First-principles data

compound	symmetry	method	theoretical bandgap [eV]
tribasic sodium phosphate (Na3PO4)	I-42m, No. 121	PBE	3.82
Ge5Si7	P3m1, No. 156	PBE+D2	0.33
Cd2ZnS2Se	P3m1, No. 156	GLLB-SC	1.65
Ga3Al2As4Bi	R3m, No. 160	PBE	0.00